SiIn (I-4m2) / DFT (PBE) / lattice parameter a: 5.390 Å / unit-cell parameter c: 2.980 Å / theoretical density: 5.481 g/cc / mean NN distance: 2.796 Å / shortest distance between indium and a neighbouring atom: 2.796 Å
MgSiO3 (Cm), at a pressure of 5 GPa / r2SCAN meta-GGA / lattice parameter a: 11.80 Å / unit cell dimension b: 2.790 Å / unit-cell parameter c: 5.952 Å / theoretical density: 3.538 g/cc / mean NN distance: 1.729 Å / d_min(Si–first shell): 1.608 Å [experiment: MgSiO3 (phase not stated) at ambient pressure: density 3.192 g/cm³ (298 K)]
AuCuMn2Sb2 (Cm) / DFT (PBE) / lattice parameter a: 7.642 Å / unit cell dimension b: 4.440 Å / unit-cell parameter c: 7.675 Å / theoretical density: 8.268 g/cc / mean NN distance: 2.658 Å / ∠(a, c) of the conventional cell: 108.7 °
Ba3FeV2O9 (barium iron vanadium oxide) (P63/mmc) / PBE+U / lattice parameter a: 5.812 Å / unit-cell parameter c: 13.96 Å